First-principles data

compound  case  theory  remark  result
thermal ALD of Ru on Ru(0001) from Ru(tmm)(CO)3, then O3, then H2  doses: 10 Pa for 2 s then 100 Pa for 10 s then 100 Pa for 10 s, with 5 s purges, tmm: trimethylenemethane  a mean-field microkinetic model on r2SCAN+rVV10//rev-vdW-DF2 (worse than guessing on published processes)  this model missed its lab check; the model has no sink for the precursor's carbon, so any that stays limits growth  lower bound of the atomic layer deposition temperature window, scanned over 50–400 °C 150 °C
Cl ligand transfer (C5H5)TiCl3(a) + AlH(CH₃)₂(a) → (C5H5)TiCl2(a) + AlH(CH₃)₂Cl(a) on the γ-TiAl(110) facet terminated by aluminum  -  harmonic transition-state theory on rev-vdW-DF2  this method missed its lab check on barriers; a bond is so stretched that an adsorbate may be little more than its pieces; DFT didn't follow the whole path  log10 of the site-normalized backward rate constant in s⁻¹ at unit coverages, 300 °C 0.8